LiAgHgSnS₃Te in Cm, #8 | DFT (r2SCAN) | energy relative to the P1 order: 41.16 meV/atom
Se3S in C2, C2 order with 0% unlike pairs | r2SCAN+D3(BJ) | energy relative to the P1 order: -10.36 meV/atom
Y₂CBrCl in Cm, #8, Cm ordered phase | DFT (LDA) (remark: doubtful: it includes the strain energy of another functional's geometry) | energy relative to the P1 order: 0.133 meV/atom
MgGaAlS3Se in Cc | WC (remark: doubtful: it includes the strain energy of another functional's geometry) | energy relative to the P1 order: 36.00 meV/atom
Au₂N₄TeSe in P-1, #2, P-1 ordered phase, 67% dissimilar pairs | HSE06+D3 | energy relative to the P1 order: -3.114 meV/atom